Simulation summary

With DFT (r2SCAN), we obtain for rhombohedral Ag3TeS3F (R3m) a volume of 23.7 Å³ per atom.